Computed values

a free-standing (100) film of 6 cation layers cut from monoclinic (P21/c) HfO2, with 1 × (O replaced by NH) on each face per 27 Å² cell | HSE06 on r2SCAN+rVV10 geometries (remark: not checked against measurements; sensitive to the arrangement of H) | magnitude of the vacuum-level step across the film: 0.00 eV | IE shift vs. bare film (from bulk E_v, avg. of both faces): -1.64 eV
a free-standing (100) film of 6 cation layers cut from non-polar orthorhombic (Pbcn) ZrO2, indexed on a 5.0 × 5.6 × 5.2 Å cell, with 1 H2O taken up on each face per 29 Å² cell | PBEsol on r2SCAN+rVV10 geometries (remark: not checked against measurements; the Pbcn crystal isn't quite a minimum; sensitive to the arrangement of H) | magnitude of the vacuum-level step across the film: 0.00 eV
free-standing (001) slab of monoclinic (P21/c) Hf₀.₅Zr₀.₅O₂ with 6 cation layers, Hf and Zr on alternating planes, each surface covered with 4 H₂O per 27 Å² cell | r2SCAN+rVV10 (remark: not checked against measurements; some molecules are loosely bound and turn easily; sensitive to the arrangement of H) | magnitude of the vacuum-level step across the film: 1.43 eV | IE shift vs. bare film (from bulk E_v, avg. of both faces): -1.63 eV